Calculated properties

Calculations on the Bi_Ca defect in tetragonal Ca2B2SiO7 (space group P-421m, tetragonal) (1 in 8) with AM05 yield a calculated widest gap near the Fermi level of 3.549 eV and a calculated gap between filled and empty levels of 0.655 eV.
Calculations on tetragonal Ni8In2Bi (space group P4/mmm, tetragonal) with r²SCAN yield a lattice constant a of 3.687 Å and a lattice constant c of 11.12 Å.
Calculations on the orthorhombic MoFe2B4(001) surface (space group Immm, orthorhombic) (6.3 Å film) with GGA-PBEsol yield a net magnetic moment of 0.46 μB per atom.
With LDA, we obtain for the neutral V_Mg defect in orthorhombic MgCuO2 (space group Cmme, orthorhombic) (32-atom cell) a density of states within about 0.4 eV of the Fermi level of 0.248 states/eV per atom.
Calculations on the Re_Mo defect (site 3 of 4) in cubic Nb3Mo13 (space group Pm-3m, cubic) (1 in 26) with r2SCAN+SOC yield a density of states within about 0.4 eV of the Fermi level of 0.470 states/eV per atom.
With PBEsol+DMFT, we obtain for the P_B defect in AlB2-type CrB2 (25% P) a largest lasting moment of a d shell in the paramagnet of 1.247 μB and a largest instantaneous moment of a d shell of 2.327 μB.
Calculations on Zn substituting for In in InSn (space group Pmmn) (25% Zn) with GGA-PBEsol (remark: doubtful: the k-mesh, or the interpolation on it, may be too coarse) yield a lattice constant a of 3.401 Å, a lattice constant b of 4.097 Å and a lattice constant c of 7.115 Å.
With r²SCAN, we obtain for cubic Sc2CoGa (space group Fm-3m, cubic) (remark: not the ground state; doubtful: it includes the strain energy of another functional's geometry) a formation energy of -0.51 eV per atom.
Calculations on the In_Mg defect in tetragonal BaMgAl3 (space group I-4m2, tetragonal) (1 in 9) with HSE (remark: doubtful: it includes the strain energy of another functional's geometry) yield a substitution energy of -0.51 eV.
With GGA-PBEsol, we obtain for the As_S defect in tetragonal HfS2 (space group I41/amd, tetragonal) (1 in 16) (remark: doubtful) a substitution energy of 2.74 eV.
Calculations on orthorhombic CaLaY2C8 (space group Imma, orthorhombic) with GGA-PBEsol yield a formation energy of -0.12 eV per atom.
Calculations on the rhombohedral Cr2GaN(11-20) surface (space group R3m, rhombohedral) (8.5 Å film) with HSEsol yield a calculated band gap of 0.00 eV.
With r²SCAN, we obtain for the neutral V_Th defect in cubic ThOs2 (space group Fd-3m, cubic) (24-atom cell) a density of states within about 0.4 eV of the Fermi level of 0.945 states/eV per atom.
With r²SCAN, we obtain for the Hf_Ta defect in tetragonal TaMnRh6 (space group P4/mmm, tetragonal) (1 in 4) a density of states within about 0.4 eV of the Fermi level of 0.918 states/eV per atom, a spin polarisation near the Fermi level of 13.63 %, a net spin moment of the cell of 14.45 μB and a largest spin moment on one atom of 3.927 μB.
With mBEEF, we obtain for the neutral V_Sn defect (site 3 of 4) in trigonal Sn12GeSiO16 (space group P3m1, trigonal) (30-atom cell, from the pure elements) (remark: doubtful: it includes the strain energy of another functional's geometry) a formation energy of 3.15 eV.
With LDA, we obtain for the Ta_Hf defect (next to 3 Se and 3 Te) in trigonal Hf3TiSe4Te4 (space group P3m1, trigonal) (1 in 9) (remark: doubtful: it includes the strain energy of another functional's geometry) a substitution energy of 1.61 eV.